Simulation summary

- Fe2Co3Pt2Ni (C2, #5), Ni-site Ag (Ag_Ni), on 1 of 4 sublattice sites: r2SCAN meta-GGA (remark: doubtful: it includes the strain energy of another functional's geometry) substitution energy E_sub 1.08 eV
- Sr2CoPdN (P4/mmm, #123), Sr-site K (K_Sr), on 1 of 12 sublattice sites: r2SCAN meta-GGA substitution energy E_sub 1.78 eV
- V3B2 (P4/mbm, #127), vanadium-site Cd (Cd_V) (12-fold site), on 1 of 18 sublattice sites: SevenNet-l3i5 (machine-learned potential) substitution energy E_sub 3.10 eV
- Ba2BiTaO6 (R-3, #148), Ta-site Sr (Sr_Ta), on 1 of 4 sublattice sites: MACE-MPA-0 (machine-learned potential) substitution energy E_sub 5.80 eV
- L12 VRh3, vanadium-site Hf (Hf_V), on 1 of 8 sublattice sites: SevenNet-l3i5 (machine-learned potential) substitution energy E_sub -1.64 eV
- vanadium aluminium carbide MAX phase, Al-site Pd (Pd_Al), on 1 of 8 sublattice sites: HSE06 hybrid DFT (remark: doubtful: it includes the strain energy of another functional's geometry) substitution energy E_sub 0.16 eV
- NbPtB (Cmcm, #63), B-site C (C_B), on 1 of 10 sublattice sites: HSE06 hybrid DFT substitution energy E_sub 1.85 eV
- SrLa2Ag (P4mm, #99), Sr-site Ba (Ba_Sr), on 1 of 8 sublattice sites: BEEF-vdW (remark: doubtful: it includes the strain energy of another functional's geometry) substitution energy E_sub 0.09 eV
- WCo3Ni4 (I4/mmm, #139), Co-site Mn (Mn_Co) (next to 4 Co and 8 Ni), on 1 of 12 sublattice sites: vdW-DF2 (remark: doubtful: it includes the strain energy of another functional's geometry) substitution energy E_sub -0.41 eV
- K2SrZn2S4 (C2/m, #12), S-site O (O_S) (3-fold site), on 1 of 24 sublattice sites: MACE-MPA-0 (machine-learned potential) substitution energy E_sub -0.84 eV
- C40 CrSi2 (P6222), Y substituting for Cr, 1 in 9: DFT (PBEsol) substitution energy E_sub 3.25 eV
- β-trigermanium tetranitride, Ge-site Be (Be_Ge), on 1 of 18 sublattice sites: PET-OMat-S (machine-learned potential) substitution energy E_sub 1.00 eV
- K2HfPoO6 (Fm-3m, #225), Hf-site Nb (Nb_Hf), on 1 of 4 sublattice sites: DFT (PBEsol) substitution energy E_sub 0.88 eV
- Heusler ScPd2In, Pd-site Pt (Pt_Pd), on 1 of 16 sublattice sites: optPBE-vdW substitution energy E_sub -0.33 eV
- MgAl2GeN4 (Pm, #6), N-site As (As_N) (next to 1 Al, 1 Ge and 2 Mg), on 1 of 16 sublattice sites: HSE06 hybrid DFT substitution energy E_sub 4.72 eV
- ScNiZn4 (Pmma, #51), Sc-site W (W_Sc), on 1 of 4 sublattice sites: OFR2 (remark: doubtful: it includes the strain energy of another functional's geometry) substitution energy E_sub 2.82 eV